Calculated properties

We ran rVV10 on InTi3N [#221] (-2% isotropic strain within the (001) plane) (remark: doubtful) and found that its energy relative to the unstrained cell is 0.508 meV/atom. We ran PBEsol on tialite (aluminium titanate) (-0.75% isotropic strain within the (100) plane) and found that its energy relative to the unstrained cell is 1.040 meV/atom and its mean in-plane stress, positive in tension is -2.208 GPa. When rhombohedral BaTiO3 [R3m] (+1.6% biaxial strain in the (0001) plane) is calculated with PET-OMAD-S (machine-learned potential), the energy relative to the unstrained cell is 5.924 meV/atom and the mean in-plane stress, positive in tension is 4.479 GPa. When Ga5PAs3Sb [R3m] (+0.75% uniaxial strain along [11-20]) is calculated with PET-OMat-S (machine-learned potential), the energy relative to the unstrained cell is 0.376 meV/atom and the uniaxial stress, positive in tension is 0.668 GPa. We ran WC on PbGe8Si3 [#156] (+0.75% shear, axes [1-100] and [11-20]) and found that its energy relative to the unstrained cell is 0.032 meV/atom and its shear stress is 0.127 GPa. When InLaTe2 [#160] (under uniaxial strain of +2% in the [11-20] direction, other dimensions fixed) is calculated with PBEsol, the energy relative to the unstrained cell is 1.871 meV/atom and the uniaxial stress, positive in tension is 0.832 GPa. We ran Stillinger-Weber (force field) on HgZn4Te5 [R3m] (+3% uniaxial strain along [1-100]) and found that its energy relative to the unstrained cell is 4.701 meV/atom and its uniaxial stress, positive in tension is 1.764 GPa. We ran r²SCAN on Li2H4O2BrI [#25] (under uniaxial strain of -1% in the [001] direction) and found that its energy relative to the unstrained cell is 0.137 meV/atom and its uniaxial stress, positive in tension is -0.313 GPa. We ran PBEsol on TiZrSr2O6 [#12] (+0.8% isotropic strain within the (001) plane) and found that its energy relative to the unstrained cell is 1.501 meV/atom and its mean in-plane stress, positive in tension is 2.347 GPa. When Cs5H3F2 [#12] (+1.2% isotropic strain within the (001) plane) is calculated with PET-MAD-S 1.6 (machine-learned potential), the energy relative to the unstrained cell is 0.755 meV/atom and the mean in-plane stress, positive in tension is 0.328 GPa. When diamond (carbon) (under uniaxial strain of +2.4% in the [111] direction) is calculated with rev-vdW-DF2, the energy relative to the unstrained cell is 11.34 meV/atom and the uniaxial stress, positive in tension is 25.80 GPa. We ran r²SCAN on In2Al2PAsSb2 [#8] (under uniaxial strain of -1.5% in the [100] direction) and found that its energy relative to the unstrained cell is 1.969 meV/atom and its uniaxial stress, positive in tension is -1.499 GPa. We ran PBEsol on GaAlS2Se [Cm] (+2.4% uniaxial strain along [010], other dimensions held) and found that its energy relative to the unstrained cell is 3.670 meV/atom and its uniaxial stress, positive in tension is 2.264 GPa. We ran PBEsol on GaAgMg2Te4 [#121] (under uniaxial strain of +4.5% in the [001] direction, other dimensions fixed) and found that its energy relative to the unstrained cell is 10.22 meV/atom and its uniaxial stress, positive in tension is 2.269 GPa. We ran LDA on Sn3ZrS7Se [#156] (+3.38% shear, axes [11-20] and [1-100]) and found that its energy relative to the unstrained cell is 3.963 meV/atom and its shear stress is 1.726 GPa. We ran r²SCAN on B3 beryllium sulphide ((110)-plane biaxial strain: +2%, cell clamped out of plane) and found that its energy relative to the unstrained cell is 8.542 meV/atom and its mean in-plane stress, positive in tension is 4.548 GPa.